First-principles data

According to PET-MAD-S 1.6 (machine-learned potential), hcp Zn (space group P63/mmc) (+4.5% biaxial strain in the (11-20) plane, other dimensions held) (remark: doubtful: it relaxed to a cell whose proportions differ from the given one's by over 8%) has an E_strain of 27.95 meV atom⁻¹ and an average in-plane stress (tensile positive) of 5.911 GPa.
According to CHGNet 0.3.0 (machine-learned potential), Zr2N2S (space group P-3m1, trigonal) (+3% biaxial strain parallel to (0001), zero out-of-plane strain) has an E_strain of 23.54 meV atom⁻¹ and an average in-plane stress (tensile positive) of 7.044 GPa.
According to Tersoff (force field), SiGe (space group P-6m2, hexagonal) (+3.6% (0001) biaxial strain) has an E_strain of 32.30 meV atom⁻¹ and an average in-plane stress (tensile positive) of 6.377 GPa.
According to TPSS, zinc blende BP (-0.5% uniaxial strain parallel to [111]) has an E_strain of 0.393 meV atom⁻¹ and a uniaxial stress (+ tensile, − compressive) of -2.048 GPa.
At the DFT-LDA level, PtS (space group P42/mmc) (+1.5% uniaxial strain along [001]) shows an E_strain of 2.409 meV atom⁻¹ and a uniaxial stress (+ tensile, − compressive) of 2.887 GPa.
At the GGA-PBEsol level, orthorhombic FeS2 (+1.5% uniaxial strain parallel to [001]) shows an E_strain of 2.487 meV atom⁻¹ and a uniaxial stress (+ tensile, − compressive) of 4.210 GPa.
According to PET-OMAD-S (machine-learned potential), cubic antiperovskite Ca3NSb (-3% (111) biaxial strain) has an E_strain of 19.39 meV atom⁻¹ and an average in-plane stress (tensile positive) of -4.922 GPa.
At the GGA-PBEsol level, stishovite (SiO2) (space group P42/mnm, tetragonal) (+2% [110] uniaxial strain, lateral dimensions fixed) shows an E_strain of 5.547 meV atom⁻¹ and a uniaxial stress (+ tensile, − compressive) of 11.09 GPa.
At the EAM (force field) level, D022 TiAl3 (+1.5% biaxial strain parallel to (001), zero out-of-plane strain) (remark: doubtful: it relaxed to a cell whose proportions differ from the given one's by over 8%) shows an E_strain of 5.844 meV atom⁻¹ and an average in-plane stress (tensile positive) of 3.553 GPa.
At the GGA-PBEsol level, delafossite CuAlO2 (space group R-3m, rhombohedral) (-0.75% uniaxial strain parallel to [11-20]) shows an E_strain of 0.550 meV atom⁻¹ and a uniaxial stress (+ tensile, − compressive) of -2.092 GPa.
At the MEAM (force field) level, MoSi2-type Ti2Pd (+0.75% (001) biaxial strain) (remark: doubtful: it relaxed to a cell whose proportions differ from the given one's by over 8%) shows an E_strain of 0.713 meV atom⁻¹ and an average in-plane stress (tensile positive) of 0.957 GPa.
At the MACE-MPA-0 (machine-learned potential) level, zinc blende ZnS (-0.75% uniaxial strain parallel to [111]) shows an E_strain of 0.411 meV atom⁻¹ and a uniaxial stress (+ tensile, − compressive) of -0.867 GPa.